Simulation summary

SrMnO3 in Pm-3m, temperature: 300 | r²SCAN | four-phonon contribution to the total scattering rate of heat-carrying phonons at room temperature (BTE, r2SCAN) 11.1 % | mean free path above which phonons carry half of the heat at room temperature (Boltzmann transport, r²SCAN) 5.8 nm
K3NaMg2Si2O8 in Pca21, temperature: 300 | r2SCAN+rVV10 | four-phonon contribution to the total scattering rate of heat-carrying phonons at room temperature (BTE, r2SCAN) 28.0 % | mean free path above which phonons carry half of the heat at room temperature (Boltzmann transport, r²SCAN) 0.8 nm
trigonal Li2V3Se4 in P-3m1, #164, temperature: 300 | r²SCAN | four-phonon contribution to the total scattering rate of heat-carrying phonons at room temperature (BTE, r2SCAN) 8.5 % | mean free path above which phonons carry half of the heat at room temperature (Boltzmann transport, r²SCAN) 28.5 nm
magnesiochromite (magnesium chromite), temperature: 300 | r²SCAN | four-phonon contribution to the total scattering rate of heat-carrying phonons at room temperature (BTE, r2SCAN) 4.6 % | mean free path above which phonons carry half of the heat at room temperature (Boltzmann transport, r²SCAN) 225.2 nm | ratio of lattice thermal conductivity to coefficient of linear thermal expansion at room temperature (r2SCAN) 11.83 MW/m
monoclinic Mg11HgAs8 in C2, #5, temperature: 300 | r2SCAN+rVV10 | four-phonon contribution to the total scattering rate of heat-carrying phonons at room temperature (BTE, r2SCAN) 13.9 % | mean free path above which phonons carry half of the heat at room temperature (Boltzmann transport, r²SCAN) 42.8 nm
monoclinic MgIn2P12N22 in Pm, #6, temperature: 300 | r²SCAN | four-phonon contribution to the total scattering rate of heat-carrying phonons at room temperature (BTE, r2SCAN) 3.2 % | mean free path above which phonons carry half of the heat at room temperature (Boltzmann transport, r²SCAN) 264.8 nm